{"formula": "c-Si", "case": "Te-F pair (Te(Si)–F(i)), charge +1, atom: Te with 4 Si at 2.60 to 2.87 Å, part of the defect", "xc": "PBEsol ΔSCF on r2SCAN geometries", "remark": "such values missed their lab check, which had only other elements; one k-point can split like atoms by about 0.3 eV", "Te 3d XPS chemical shift vs. Te on the Si site (q = +2) [eV]": -0.60}
{"formula": "formation of cyclo[CCHCHCHCHCH]* and H* from cyclo[CCHCH2CHCHCH]* on the Co(0001) facet", "xc": "RPBE//rev-vdW-DF2", "remark": "not checked against measurements", "energy change of the surface reaction, each species adsorbed on its own [eV]": -0.34}
{"formula": "amorphous InGaZnO_x (In/Ga/Zn molar ratio 1/2/1)", "case": "Ga atom (bonded to 4 O; 3.45 Å from the defect) at an O vacancy (charge +2; the missing O was bonded to 1 In and 2 Ga; nearest metals Ga at 2.1 Å, In at 2.4 Å, Ga at 2.5 Å, Ga at 3.2 Å and Ga at 3.4 Å)", "xc": "HSE06 on r2SCAN geometries", "remark": "such values missed their lab check; a learned potential made the glass", "NQCC C_Q for Ga-71 [MHz]": 7.3}
{"formula": "Si(OH)3-NHSiH3 + HF reaction in water (Si–N bond breaking, silicon nitride cluster model)", "case": "extra explicit waters: 3, etchant: 1 M, mechanism: associative", "xc": "ωB97M-V/SMD//B3LYP-D4", "remark": "this method missed its lab check", "Gibbs energy change ΔG for forming the prereaction complex from the separated reactants at 25 °C [kJ mol⁻¹]": 20.1, "Gibbs free energy of the first transition state (Si-F bond formation) relative to the separated reactants at 25 °C [kJ mol⁻¹]": 46.3, "ΔG(separated reactants → intermediate adduct) at 25 °C [kJ mol⁻¹]": -13.7, "ΔG(isolated reactants → transition state 2) for cleavage of the Si–N bond at 25 °C [kJ mol⁻¹]": -5.7, "Gibbs free energy of the product complex relative to the separated reactants at 25 °C [kJ mol⁻¹]": -36.4}
{"formula": "the aqueous reaction Si(NH2)4 + H3PO4 → NH3 + Si(NH2)3(OP(O)(OH)2)", "case": "undissociated molecules at 1 mol/L in pure water, no explicit solvent", "xc": "LC-ωPBE-D3(BJ)/SMD//B3LYP-D4", "remark": "checked against only a few measurements", "free-energy change ΔG from reactants to products at 25 °C [kJ mol⁻¹]": -91.4}
{"formula": "a-InGaZnO4 at a low density of 5.53 g/cm³", "case": "O atom (bonded to 3 In and 1 Zn; 3.14 Å from the defect) at interstitial H (charge -1; as a hydroxyl; nearest metals Zn at 2.4 Å, Zn at 2.5 Å, Zn at 2.7 Å, In at 3.2 Å and Ga at 3.3 Å)", "xc": "HSE06 on r2SCAN geometries", "remark": "such values missed their lab check; a learned potential made the glass; it may ionize in a larger cell; metals trap two of the electrons, and in HSE06 such forms are almost never as stable as charge +1; includes a lasting rearrangement of the glass", "¹⁷O quadrupolar coupling constant C_Q [MHz]": -3.17}
{"formula": "gaseous ReBr4⁺", "case": "triplet, cation of: rhenium tetrabromide", "xc": "PBE0-D3(BJ)//ωB97X-D3(BJ)", "remark": "the singlet is spin-contaminated, so the true gap is probably about twice this", "ΔE_elec(singlet − triplet) [eV]": 0.27}
{"formula": "aqueous cleavage of the Sb-O bond of Sb(OH)2-OSb(OH)2 (a cluster model of the native oxide of a III-V compound of Sb) by HF", "case": "extra explicit waters: 3, etchant: 1 M, mechanism: associative", "xc": "LC-ωPBE-D3(BJ)/SMD//B3LYP-D4", "remark": "this method missed its lab check", "Gibbs energy change ΔG for forming the prereaction complex from the separated reactants at 25 °C [kJ mol⁻¹]": 16.8, "free energy of intermediate 1 (adduct) at 25 °C with respect to the separated reactants [kJ mol⁻¹]": 29.5, "Gibbs free energy of TS2 (2 H transfers) relative to the separated reactants at 25 °C [kJ mol⁻¹]": 33.5, "G(INT2, adduct) − G(separated reactants) at 25 °C [kJ mol⁻¹]": 2.4, "Gibbs free energy of the product complex relative to the separated reactants at 25 °C [kJ mol⁻¹]": 4.5}
{"formula": "SiGe:Ga (F-43m, N_Ga = 7.3×10²⁰ cm⁻³, 3.12% of Ge sites)", "case": "long-range-ordered alloy, regularly spaced neutral dopants, constrained to the pristine r2SCAN cell, no SO coupling", "xc": "HSE06 on r2SCAN geometries", "remark": "this method missed its lab check", "calculated doping-induced band gap change between the host-like band edges [eV]": -0.071}
{"formula": "β-Si3N4(0001) with 6.0 Si-H and 6.0 NH per nm²", "case": "surface N atom (bonded to 3 Si; level with the surface's top heavy atom; one of 3 alike)", "xc": "r2SCAN+rVV10", "interatomic distance between bonded N and Si atoms [Å]": 1.73}
{"formula": "reaction MoO2(acac)2(g) + 1/6 O3(g) → Mo(s) + 7/2 CH3CHO(g) + 3 CO(g)", "case": "acac: acetylacetonate", "xc": "optB88-vdW//rev-vdW-DF2", "remark": "this method missed its lab check, putting depositions too far uphill", "ΔE_elec of reaction [eV]": 5.55, "free energy change of the reaction at 200 °C, 1 bar of each gas [eV]": 0.84, "free energy change of the reaction at 300 °C, 1 bar of each gas [eV]": -0.04, "free energy change of the reaction at 400 °C, 1 bar of each gas [eV]": -0.92}
{"formula": "gas-phase dissociative electron attachment e⁻ + GeCl3(StBu) → GeCl3 + StBu⁻", "xc": "B2GP-PLYP-D3(BJ)//ωB97X-D3(BJ)", "remark": "not checked against measurements", "thermochemical onset at 0 K [eV]": 1.17}
{"formula": "Re(0001) with 1.0 F per nm² on its terrace", "case": "etch step *ReF5 + *F → ReF6(g) (the Re is an adatom, and takes F from the terrace), 1.05 nm² cell", "xc": "r2SCAN+rVV10", "zero-point-energy contribution to the activation barrier [eV]": 0.01}
{"formula": "amorphous ternary oxide containing indium and gallium in a mole ratio of 3 to 1", "case": "O atom (bonded to 4 In at 2.13 to 2.32 Å), defect-free, melt-quenched sample 1", "xc": "LAK on r2SCAN geometries", "remark": "such values missed their lab check; a learned potential made the glass", "¹⁷O quadrupolar coupling constant C_Q [MHz]": -1.91}
{"formula": "bilayer of α-In2Se3-type In2S3 (fourfold side down) on α-In2Se3-type In2S3 (fourfold side up) midway between AcBbA BcCaB and AcBbA CaAbC stacking", "case": "stacking listed bottom to top, anions in uppercase, symmetric dual-gate doping, electronic temperature 300 K, fixed atomic positions", "xc": "rev-vdW-DF2", "remark": "not checked against measurements", "electronic free energy relative to AcBbA BcCaB stacking with 3×10¹³ electrons per cm² [meV per unit cell]": 19.93}
{"formula": "Nb", "sg": "Im-3m", "case": "W migration by the vacancy mechanism, path: the lowest for long-range travel, on Nb's site, paired with a vacancy of Nb", "xc": "DFT-PBEsol", "remark": "this method makes the host too soft in shear; a rival form or path lies close; an unconfirmed saddle; this method missed its lab check", "energy barrier to migration with the cell volume changed hydrostatically by -1.5% [eV]": 1.294, "energy barrier to migration with the cell volume changed hydrostatically by +1.5% [eV]": 1.300, "minimum hopping barrier among orientations at ε_biaxial = -2% in the (110) plane [eV]": 1.200, "minimum hopping barrier among orientations at ε_biaxial = +2% in the (110) plane [eV]": 1.221, "activation energy for migration in the most favorable orientation, uniaxially stressed along [100] to -1% strain [eV]": 1.284, "activation energy for migration in the most favorable orientation, uniaxially stressed along [100] to +1% strain [eV]": 1.286}
{"formula": "Rh_1 on clean GaN(10-10)", "xc": "transition-state theory on r2SCAN+rVV10", "remark": "this method missed its lab check on barriers; the search for paths was incomplete", "adatom hop rate per path along the second-easiest diffusion direction at 25 °C [s⁻¹]": 7.1e-05, "adatom hop rate per path along the second-easiest diffusion direction at 100 °C [s⁻¹]": 0.15, "adatom hop rate per path along the second-easiest diffusion direction at 250 °C [s⁻¹]": 890, "adatom hop rate per path along the second-easiest diffusion direction at 400 °C [s⁻¹]": 110000}
{"formula": "electron-attachment-induced fragmentation of vapor-phase MoSF3 into MoSF2⁻ and neutral F", "xc": "r2SCAN-D4//ωB97X-D3(BJ)", "remark": "not checked against measurements", "thermochemical onset at 0 K [eV]": 2.80}
{"formula": "the gas-phase dissociative electron attachment e⁻ + RuOF3 → RuF3 + O⁻", "xc": "CCSD(T)//ωB97X-D3(BJ)", "remark": "not checked against measurements; some of this molecule's thresholds have a large triples correction", "thermochemical onset at 0 K [eV]": 2.65}
{"formula": "NbSi2", "sg": "P6_222", "case": "Cl replacing Si (Cl(Si))", "xc": "LAK + defect scattering theory", "remark": "not checked against measurements", "Tr(Δρ_0)/(3c) (c → 0) [μΩ cm per at.%]": 38.8}
{"formula": "interstitial N at the coincidence interface of Si-terminated CoSi2(111) with N-terminated wurtzite AlN(000-1)", "case": "1.10 nm² of interface per solute atom, surface cell ratio 9:13, relative rotation 13.9°, residual AlN strain 0.7% / 0.7%", "xc": "DFT-r2SCAN", "remark": "this method missed its lab check; an idealized interface, with no sites tried inside the AlN; the conductor would break within itself first; includes a transfer of charge that parted faces wouldn't have", "free-surface minus interface segregation energy per solute atom (Rice-Wang, negative = embrittling), with the solute on the AlN fracture surface [eV]": 0.60, "change in work of separation per unit area, solute on the AlN fracture surface [J/m2]": 0.09}
{"formula": "an isolated pair of neutral Br and La atoms", "case": "lowest electronic state found, the interaction energy over the bare nuclei's repulsion", "xc": "scalar-relativistic r2SCAN", "remark": "not checked against measurements; r2SCAN's free La atom has a configuration that isn't the lowest in CCSD(T)", "screening function Φ(R = 1.8 Å)": 0.000513, "screening function Φ(R = 2 Å)": 6.6e-05, "screening function Φ(R = 2.2 Å)": -0.000199, "screening function Φ(R = 2.4 Å)": -0.000351}
{"formula": "cyclo[CH(SiCl3)CHCHCHCH] adsorbed on Si-terminated ZrSi2(021) (axes c < a < b)", "xc": "rev-vdW-DF2", "remark": "this method missed its lab check on binding energies", "harmonic-oscillator adsorption free energy at 10 Pa, 200 °C [eV]": 0.01, "harmonic-oscillator adsorption free energy at 10 Pa, 300 °C [eV]": 0.31, "harmonic-oscillator adsorption free energy at 10 Pa, 400 °C [eV]": 0.62}
{"formula": "interstitial H in amorphous In-Ga-Zn oxide (In:Ga:Zn = 2:1:3)", "case": "162-atom sample no. 5", "xc": "DD-PBE0 + transition-state theory with r2SCAN prefactors", "remark": "a learned potential made the glass; the activation energy is too high, to judge by measurements", "activation energy of the defect's diffusivity at charge +1, 100 to 400 °C [eV]": 1.51, "log₁₀(D₀ / cm² s⁻¹) for charge state +1, 100–400 °C": -1.0}